Simulation summary

gas-phase dissociative electron attachment e⁻ + Ti(iPr)(OMe)3 → Ti(OMe)3⁻ + iPr; PBE0-D3(BJ)//ωB97X-D3(BJ) (remark: not checked against measurements); thermochemical threshold Eth(0 K) 2.09 eV